Computed values

[hybrid DFT (HSE06)] HfO2 [Pca21], Ta on Hf's site next to Y on Hf's site, charge -1, spin 1/2, about C1 symmetry, nucleus: Y with 7 O at 2.19 to 2.35 Å, part of the defect, 3.7 Å from the atom with the most spin (remark: the electron may be partly the host's own): net spin on the atom (in its Voronoi cell) = 0.000 electrons, net d spin on the atom (in its PAW sphere) = 0.001 electrons
[DD-PBE0 on HSE06 geometries] 4H-SiC, Pd_Si, 4H polytype, charge 0, spin 1, on the hexagonal site of Si, about Cs symmetry, nucleus: Pd with 4 C at 2.03 to 2.10 Å, part of the defect and with the most spin (remark: the ground state is unsure): net spin on the atom (in its Voronoi cell) = 0.584 electrons
[r2SCAN on HSE06 geometries] C [Fd-3m], N on C's site next to O on C's site, charge 0, spin 1/2, about Cs symmetry, nucleus: C with 4 C at 1.49 to 1.55 Å, 1.49 Å from the atom with the most spin: net spin on the atom (in its Voronoi cell) = -0.010 electrons
[DD-PBE0 on HSE06 geometries] ordered Hf0.5Zr0.5O2 [Pc], Ta_Hf, polar orthorhombic phase, Hf and Zr in alternate (001) planes, charge 0, spin 1/2, about C1 symmetry, nucleus: Zr with 7 O at 2.04 to 2.26 Å, 3.46 Å from the atom with the most spin: net spin on the atom (in its Voronoi cell) = 0.009 electrons